Simulation summary

According to r²SCAN+D3(BJ), Ca2I6Pb [P-31m] has a CBM effective mass of 0.91 m_e.
According to PBEsol, Ca2CdO5Sr2 [Cm] has a CBM effective mass of 0.38 m_e.
According to rev-vdW-DF2, Ag2Ca2ClITe2 [C2/m] has a CBM effective mass of 0.26 m_e.
According to PBEsol+D3(BJ), ordered Al0.5Ga1.5Se3 [Cm] has a CBM effective mass of 0.22 m_e.